Calculated properties

According to DFT-PBEsol, Hf3NbN4 in C2/c has a density of states within about 0.4 eV of the Fermi energy of 0.310 states/eV per atom.

According to DFT-r2SCAN, neutral V_Ag in Ru6IrAg in P4/mmm (32-atom supercell) has a density of states within about 0.4 eV of the Fermi energy of 1.217 states/eV per atom.

According to DFT-r2SCAN, neutral V_Hf (site 1 of 2) in Hf3Si in I4/mmm (36-atom supercell) has a density of states within about 0.4 eV of the Fermi energy of 0.750 states/eV per atom.

At the DFT-PBEsol level, neutral Ga_Hf in HfZnGa6 in P4/mmm (32-atom supercell) shows a density of states within about 0.4 eV of the Fermi energy of 0.392 states/eV per atom.

According to DFT-HSE06, Cu2SnTe3 in Cm has a density of states within about 0.4 eV of the Fermi energy of 0.060 states/eV per atom.

At the DFT-r2SCAN level, Sb_Bi (site 2 of 2) in Sr3BiO6 in R-3 (1-in-4 replacement) shows a density of states within about 0.4 eV of the Fermi energy of 0.901 states/eV per atom.

At the DFT-PBEsol level, neutral V_Sn (site 1 of 3) in Sn3Ge4C in P3m1 (32-atom supercell) shows a density of states within about 0.4 eV of the Fermi energy of 0.253 states/eV per atom.

According to AM05, NbCo4Ag in F-43m has a density of states within about 0.4 eV of the Fermi energy of 1.317 states/eV per atom, a DOS spin polarization near EF of -46.83 % and a maximum local spin moment of 0.789 μB.

According to MS1, Re_Mo in Zr6MoAg in C2/m (1-in-4 replacement) has a density of states within about 0.4 eV of the Fermi energy of 1.022 states/eV per atom.

At the DFT-HSE06 level, a neutral Sr-on-Mg antisite in BaSrMg2Si2 in P4mm (24-atom cell) shows a density of states within about 0.4 eV of the Fermi energy of 0.070 states/eV per atom.

At the DFT-r2SCAN level, a neutral Mg vacancy (next to 8 Mg, 2 Sc and 2 Zr) in Mg3ScZr2 in C2/m (36-atom cell) shows a density of states within about 0.4 eV of the Fermi energy of 0.899 states/eV per atom.

According to SG4, Al substituting for In (12-fold site) in LaAuIn5 in P4/mmm (1 in 20) has a density of states within about 0.4 eV of the Fermi energy of 0.452 states/eV per atom.

At the HSE06+D3(BJ) level, neutral O_i in Au in R-3m (27-atom supercell) (remark: doubtful) shows a density of states within about 0.4 eV of the Fermi energy of 0.193 states/eV per atom.

At the HSE12 level, Mo_Nb in NbV2 in Fd-3m (1-in-8 replacement) shows a density of states within about 0.4 eV of the Fermi energy of 0.880 states/eV per atom.

According to HISS, Sr_Ca (18-fold site) in CaPt3PdB in P6/mmm (25% Sr-doped) has a density of states within about 0.4 eV of the Fermi energy of 0.323 states/eV per atom.

At the DFT-PBEsol level, a neutral Y-on-Al antisite in Y3PdNiCuAl3 in P3 (27-atom cell) shows a density of states within about 0.4 eV of the Fermi energy of 0.647 states/eV per atom.